Simulation summary

Within r2SCAN+D3(BJ), trigonal InSiTe3 [P-31m, No. 162] is found to have a hole mass (harmonic mean over directions) of 0.398 m_e.

monoclinic CdBe2SeS2 [Cc, No. 9] was studied in GGA-PBEsol (remark: doubtful), where its hole mass (harmonic mean over directions) equals 0.886 m_e.

tetragonal InAl2As2Sb [I-4m2, No. 119] was studied in r²SCAN, where its hole mass (harmonic mean over directions) equals 0.182 m_e.

rhombohedral ditin trisulfide (Sn2S3) [R-3, No. 148] was studied in LDA (remark: doubtful: the gap is so narrow that the bands may be inverted), where its hole mass (harmonic mean over directions) equals 1.572 m_e.

tetragonal BaSr2Lu2O5Te [I4mm, No. 107] was studied in GGA-PBEsol, where its hole mass (harmonic mean over directions) equals 0.786 m_e and its energy of mixing from Sr3Lu2O5Te and Ba3Lu2O5Te in the P4/mmm structure equals -7.417 meV/atom.

Within rVV10, SiBiTe3 [P-31m] is found to have a hole mass (harmonic mean over directions) of 0.274 m_e, a shear modulus (Hill average) of 12.19 GPa, a Young's modulus (Hill average) of 31.44 GPa, an elastic constant C11 of 57.18 GPa and an elastic constant C12 of 20.19 GPa.

Within r²SCAN, tetragonal Hf2SiGeO8 [I-4m2, No. 119] is found to have a hole mass (harmonic mean over directions) of 2.619 m_e and an energy of mixing from HfSiO4 and HfGeO4 in the I41/amd structure of 6.810 meV/atom.

monoclinic AlGaTe2 [Cm, No. 8] was studied in r2SCAN+D3(BJ), where its hole mass (harmonic mean over directions) equals 0.308 m_e, its shear modulus (Hill average) equals 16.13 GPa, its Young's modulus (Hill average) equals 39.77 GPa, its energy of mixing from GaTe and AlTe in the R-3m structure equals -16.09 meV/atom and its Poisson's ratio (Hill average) equals 0.233.

rhombohedral Sr8SnPbO12 [R-3, No. 148] was studied in r²SCAN (remark: doubtful), where its hole mass (harmonic mean over directions) equals 2.667 m_e.

trigonal YTlGeBr6 [P312, No. 149] was studied in LDA, where its hole mass (harmonic mean over directions) equals 2.471 m_e.

monoclinic Pb4CdS2Te3 [Cm, No. 8] was studied in r²SCAN, where its hole mass (harmonic mean over directions) equals 0.255 m_e.

Within LDA+U, Mn2GeBr6 [C2/m] (remark: doubtful: differences from other cells or methods may come from unequal k-meshes, smearings or other settings) is found to have a hole mass (harmonic mean over directions) of 1.064 m_e.